Simulation summary

Calculations on hexagonal Y3NiAl3Ge2(10-10) in No. 189 (film 17.9 angstroms in thickness) with optB86b-vdW yield a calculated E_g of 0.00 eV.
Calculations on the neutral point defect V_{Si} (site 1 of 3) in tetragonal La2Ir3PdSi4 in No. 115 (calculated in a cell of 30 atoms) with DFT (r2SCAN) yield an average DOS within approximately ±0.4 eV of the Fermi level of 0.621 states/eV per atom.
With PET-OMat-S (machine-learned potential), we obtain for tetragonal CaLa4N4(001) in No. 87 (film 5.3 angstroms in thickness) a surface energy γ of 0.22 J/m2.
With r2SCAN+rVV10, we obtain for orthorhombic zinc metasilicate(100) in No. 62 (film 9.8 angstroms in thickness) a surface energy γ of 1.50 J/m2.